First-principles data

When a nearest-neighbor Nᵢ–Ti_{Si} pair in 4H-silicon carbide [P6₃mc, #186] (4H polytype, -1 charge state, Si site with 4 C neighbors at 1.88–1.89 Å and C site with 4 Si neighbors at 1.88–1.90 Å) is calculated with r²SCAN, the average partial charge from Bader analysis of 2 silicon atoms 2.9 Å away from the defect center is 2.73 e, the average partial charge from Bader analysis of 2 carbon atoms 3.6 Å away from the defect center is -2.75 e and the average partial charge from Bader analysis of 2 silicon atoms 3.7 Å away from the defect center is 2.74 e.

When a shorted capacitor of polar (Pca21) Hf0.5Zr0.5O2 (001) on Ti-ended TiN(111) and under Pd(111) (8 cation planes thick, ordered alloy, rock-salt TiN and fcc Pd strained to fit the film, abrupt single-domain model, polarization counted from cubic fluorite, polarized away from the top interface, at the interface that the polarization points away from) is calculated with r²SCAN+rVV10 (remark: not checked against measurements; the top electrode is strained by up to 5.4%; the film became distorted at an interface), the interface distance d from the film's terminal cations to the electrode's first atomic layer is 2.81 Å, the Δz_buckling (first electrode layer) is 0.09 Å, the areal charge density σ of the nearer electrode half from Bader analysis is 0.80 e/nm², the mean O Bader charge (outermost O sites of the film) is -1.16 e and the height of the film's outermost O atom relative to its last cation plane is 1.16 Å.

When one impact of a neutral 50 eV Ar atom on Cl-covered monoclinic HfO₂(1̄11) with 2.3 terminal (on-top) and 6.9 bridging Cl per nm² (polar angle 0°, aim offset 0.1 Å from the middle of the largest open gap between the top atoms, incoming line 0.14 Å from O (0.6 Å below top) and 1.89 Å from Hf (0.1 Å below top), 0 K substrate, depths below the host's highest atom, negative above it) is calculated with r²SCAN molecular dynamics (remark: one trajectory, not a mean), the kinetic energy of the substrate at t = 26.9 fs is 2.24 eV, the kinetic energy of the substrate at t = 30.2 fs is 6.80 eV, the kinetic energy of the substrate at t = 62.5 fs is 20.17 eV, the kinetic energy of the substrate at t = 102.2 fs is 11.55 eV, the kinetic energy of the substrate at t = 207.8 fs is 12.10 eV and the kinetic energy of the substrate at t = 330.8 fs is 11.63 eV.

We ran HSE06 ΔSCF on r²SCAN geometries on a Zn atom (with a share of the trapped electrons; neighbours O at 1.94, 1.99 and 2.11 Å; nearest metal Ga at 2.40 Å; 1.74 Å from the defect) at an O vacancy with one H 3.8 Å away (charge -1; as H on metal; the missing O was bonded to 2 Ga and 1 Zn; the metals nearest to the vacant site are Zn at 1.7 Å, Ga at 1.8 Å, Zn at 2.1 Å, Zn at 2.4 Å and Zn at 2.8 Å) in gallium zinc oxide (amorphous, 1 Ga per 2 Zn) (remark: not checked against measurements; a learned potential made the glass; metals trap two of the electrons, and in HSE06 such forms are almost never as stable as charge +1; without the cell's charged background, about 0.2 eV higher per unit of positive charge) and found that its Zn 2p core-level binding energy shift relative to the Zn average in the defect-free film is -0.30 eV.

We ran binary-encounter-Bethe (BEB) theory on G0W0 levels//ωB97X-D3(BJ) on gaseous GaMe2(NH2) (name: amidodimethylgallium) (remark: not checked against measurements) and found that its ionization rate constant Kiz for Maxwellian electrons at Te = 2 eV is 3.4e-16 m³/s, its ionization rate constant Kiz for Maxwellian electrons at Te = 3 eV is 2.7e-15 m³/s, its ionization rate constant Kiz for Maxwellian electrons at Te = 5 eV is 1.7e-14 m³/s and its ionization rate constant Kiz for Maxwellian electrons at Te = 10 eV is 8.8e-14 m³/s.

When Ni on In's site in InAlP2 [P-4m2] (in the growth that favours it most, with chemical potentials relative to the elements of -0.66 eV for Ni and -0.45 eV for In) is calculated with r²SCAN with HSE06 band edges (remark: not converged with the cell's size; not checked against measurements), the defect formation energy of the +1 charge state for EF at the valence band edge is 1.89 eV.

We ran r²SCAN on HSE06 geometries on a nearest-neighbor Cuᵢ–Ge_{Si} pair in diamond cubic silicon [Fd3̄m, #227] (charge 0, spin 1/2, about C2v symmetry, nucleus: Cu with 9 Si at 2.42 to 2.76 Å and 1 Ge at 2.79 Å, part of the defect and with the most spin) (remark: not checked against measurements; probably depends on the cell's size) and found that its nuclear quadrupole coupling constant e²qQ/h of ⁶³Cu is 1.00 MHz.

We ran ωB97X-D3(BJ) on the transition state of the gas-phase protolysis ZrCl4 + CH3SH → Zr(CH3S)Cl3 + HCl (singlet path) and found that its magnitude of the imaginary vibrational frequency is 161 cm-1 and its total Hirshfeld charge of the reactant 1 fragment is -0.07 e.

We ran r²SCAN ΔSCF on an O atom (neighbours Ga at 1.91 Å (which has 5 O), Ga at 1.96 Å (5 O), Ga at 1.99 Å (5 O); 2.78 Å from the defect) at interstitial H (charge -1; as H on metal; nearest metals Ga at 1.5 Å, Ga at 2.5 Å, Ga at 2.8 Å, Ga at 3.0 Å and Ga at 3.2 Å) in am-Ga₂O₃ (remark: not checked against measurements; a learned potential made the glass; usually not the lowest form at this charge; includes a lasting rearrangement of the glass; without the cell's charged background, about 0.2 eV higher per unit of positive charge) and found that its O 1s core-level binding energy shift relative to the O average in the defect-free film is -0.93 eV.

We ran optB88-vdW//rev-vdW-DF2 on adsorbed AlI₃ on the Al-terminated ZrAl₃(110) slab in the D0₂₃ structure (remark: the same calculation in rev-vdW-DF2 missed its lab check on binding energies; some starts fell apart, so it may be short-lived) and found that its Gibbs free energy change on adsorption (harmonic) at 200 °C and 10 Pa is -1.17 eV, its Gibbs free energy change on adsorption (harmonic) at 300 °C and 10 Pa is -0.90 eV and its Gibbs free energy change on adsorption (harmonic) at 400 °C and 10 Pa is -0.64 eV.

When calcium-doped Hf₀.₅Zr₀.₅O₂ in the polar Pca2_1 phase, Ca on 6.25% of cation sites with compensating V_O on 3.12% of O sites (0% biaxially strained (001) film, disorder represented by a single Hf₁₅Zr₁₅Ca₂O₆₂ SQS, concerted polarization flip via Pbcm as the oxygens pass between cations from one side of their plane to the other) is calculated with LDA (remark: the same calculation in r2SCAN+rVV10 missed its lab check; real films switch at far lower fields), the intrinsic Ec from the steepest slope of the path (forward) is 18.8 MV/cm and the intrinsic switching field from the maximum slope of the energy path, backward is 18.9 MV/cm.

We ran ωB97M-V/SMD//B3LYP-D4 on the cleavage of the Si-N bond in SiF₃-N(SiH₃)₂ (a Si3N4 model cluster) by aqueous F⁻ (A-type (associative) path, +1 explicit H2O, 1 M etchant) (remark: this method missed its lab check; with so few waters the barrier may be far off; ωB97M-V's Si-N barriers are far below those from measured etch rates) and found that its gas-phase electronic energy component of the Gibbs free energy of activation at 25 °C is 93.8 kJ/mol, its continuum solvation component of the Gibbs free energy barrier at 25 °C is -24.9 kJ/mol, its ΔZPE term of the free-energy barrier ΔG‡ at 25 °C is -5.4 kJ/mol, its thermal enthalpy contribution to the Gibbs free energy of activation at 25 °C is -6.4 kJ/mol and its -TΔS term in the Gibbs free energy barrier at 25 °C is 16.1 kJ/mol.

We ran LAK on r²SCAN geometries on an O atom (bonded to 3 In; to 4 In without the defect; 1.58 Å from the defect) at interstitial H (charge -1; as a hydroxyl; nearest metals In at 2.3 Å, Zn at 2.3 Å, Zn at 2.6 Å, In at 2.7 Å and In at 2.8 Å) in a-In–Ga–Zn–O with cation ratio In:Ga:Zn = 3:1:1 (remark: such values missed their lab check; a learned potential made the glass; it may ionize in a larger cell; metals trap two of the electrons, and in HSE06 such forms are almost never as stable as charge +1) and found that its oxygen-17 quadrupolar coupling C_Q is 2.77 MHz.

We ran RPBE on rescaled r²SCAN geometries on a freestanding nanowire (growth direction [101̄0], diameter 0.58 nm) of tantalum disilicide (TaSi₂) [P6₂22, #180] (longitudinal transport at 300 K, one 15-atom Ta₅Si₁₀ unit per period) (remark: not checked against measurements; partly reconstructed from the ideal cut) and found that its conductance in the ballistic limit is 1.71 G₀, its ballistic conductance per unit cross-sectional area is 0.497 ×10¹⁵ S/m², its Sharvin conductance per unit area relative to the bulk value is 1.41 and its σ/σ_bulk (same constant τ) is 1.67.

We ran HSE06 on r²SCAN geometries on a Zn atom (bonded to 4 O; 2.78 Å from the defect) at interstitial H (charge -1; as a hydroxyl; nearest metals Ga at 2.3 Å, Zn at 2.5 Å, Ga at 2.7 Å, Zn at 2.8 Å and Ga at 2.9 Å) in amorphous Ga-Zn oxide (Ga:Zn = 2:1) (remark: such values missed their lab check; a learned potential made the glass; metals trap two of the electrons) and found that its zinc-67 quadrupolar coupling C_Q is 31.3 MHz.

When an N atom (bonded to 3 Ga at 1.86 to 1.88 Å; 0.0 Å from the defect's centre; 1.0 Å into the Al0.25Ga0.75N from the interface at the N face (000-1) of Al0.25Ga0.75N) at an N dangling bond (backed by three Ga) (charge -1; 1.0 Å into the Al0.25Ga0.75N from the interface at the N face (000-1) of Al0.25Ga0.75N) in a stack of Al₂O₃/Al₀.₂₅Ga₀.₇₅N(0001) is calculated with HSE06 ΔSCF (remark: atoms' shifts narrowly missed their lab check; one small model of the interface; the glass has partly ordered), the EB(N 1s) − ⟨EB⟩(N 1s inside defect-free Al₀.₂₅Ga₀.₇₅N) is -1.60 eV.